First-principles data

We ran r²SCAN on tetragonal Ti<sub>9</sub>Zn<sub>2</sub>Al (space group P4/mmm, no. 123) and found that its magnetization M is 0.0 μB per atom. We ran r²SCAN+rVV10 on Rb2PaUSe6 (space group Fm-3m) and found that its magnetization M is 0.0 μB per atom. When Cr4O7 (space group P-1) is calculated with r²SCAN+U, the magnetization M is 0.9 μB per atom. We ran r²SCAN on trigonal PbNpZrO<sub>6</sub> (space group P-31c, no. 163) and found that its magnetization M is 0.1 μB per atom.